Calculated properties

crystal & system & functional & remark & ΔH_298 with respect to the isolated reactants [kJ mol⁻¹] \\
\hline
reactant complex of the gas-phase protolysis TiCpCl3 + N2H4 → Ti(NH2NH)Cl3 + CpH & S = 0 & PBE0-D3(BJ)//ωB97X-D3(BJ) & not checked against measurements & -50.5 \\
the product complex of the gas-phase ligand exchange RuHF4 + AlH3 → RuH2F3 + AlH2F & quartet & PBE0-D3(BJ)//ωB97X-D3(BJ) (ωB97X-V for some structures) & not checked against measurements & -196.8 \\